First-principles data

Within transition-state theory on HSE06-D3(BJ)//r2SCAN+rVV10, the reaction O-H* + Ru(EtCp)2 → O-Ru(EtCp)* + EtCpH (Ru(EtCp)2 = bis(ethylcyclopentadienyl)ruthenium) at a full inhibitor layer of pivalic acid (bound by tBuCOOH + OH* → C5H9O2* + H2O; 2.8 per nm²), less one molecule per cell, on amorphous SiO2 surface with an OH density of 4.1 nm⁻² (A = 1.45 nm², P = 10 Pa) (remark: not checked against measurements; one patch of a glass that a learned potential made; the separated products may be too high; the slab has a lower form; with estimated vibrations) is found to have a log10 of the rate constant of desorption of the gaseous product in s⁻¹ (250 °C) of 9.8.